DFT (PBE) gives Fe3In [No. 221] an average DOS within approximately ±0.2 eV of the Fermi level of 0.520 states/eV per atom, a mean Fermi velocity ⟨v_F⟩ of 2.947 10⁵ m/s, a spin polarisation of the electronic states near the Fermi level of -56.81 %, a G_VRH of 56.57 GPa, a modulus of elasticity (Hill average) of 150.6 GPa and an elastic modulus C11 of 177.1 GPa.

DFT (PBE) gives a 2D form of VS2 a vacuum work function of 5.48 eV.